DFT results

We ran r²SCAN+rVV10 on monoclinic Y4AsTe2Se (No. 10) and found that its band centre from the Fermi level (filled shells, Te 5s) is -12.63 eV, its electrons per atom (filled shells, Te 5p) is 4.6, its band centre from the Fermi level (filled shells, Te 5p) is -4.23 eV, its electrons per atom (filled shells, Se 4p) is 4.6 and its band centre from the Fermi level (filled shells, Se 4p) is -5.27 eV.